Na2Cs [I4/mcm] by r²SCAN => magnetic moment 0.0 μB per atom
AuNaS2 [Pmmm] by HSE06 => magnetic moment 0.0 μB per atom
GdCa3Si8 [P-4m2] by r²SCAN => magnetic moment 0.0 μB per atom
NiK2O3 [Imma] by r2SCAN+U => magnetic moment 0.0 μB per atom
CrCsF3 [I4/mcm] by GGA-PBE => magnetic moment 0.0 μB per atom
Al3Ga3ZnTi3 [Amm2] by r²SCAN => magnetic moment 0.0 μB per atom
Sr8Ni8O23 [Pm] by r2SCAN+U => magnetic moment 0.0 μB per atom
MoZnKF6 [Pmma] by r²SCAN => magnetic moment 0.0 μB per atom
ULaOF5 [P-6m2] by r²SCAN => magnetic moment 0.0 μB per atom
Ta2In2SrO7 [C2/m] by r2SCAN+rVV10 => magnetic moment 0.0 μB per atom
CdTl2SiS4 [I-42m] by r2SCAN+rVV10 => magnetic moment 0.0 μB per atom
defect chalcopyrite CdGa2Te4 [I-4] by HSEsol => magnetic moment 0.0 μB per atom
cubic spinel Cr2CuO4 by GGA-PBE => magnetic moment 0.3 μB per atom; vs experimental value: Cr2CuO4 (spinel): saturation moment per atom = 0.0729 μB
Ru2NaAs2 [I4/mmm] by r²SCAN => magnetic moment 0.0 μB per atom
CuGdBaSe3 [Cmcm] by GGA-PBE => magnetic moment 0.0 μB per atom
CsAuCl2 [R-3m] by r2SCAN+rVV10 => magnetic moment 0.0 μB per atom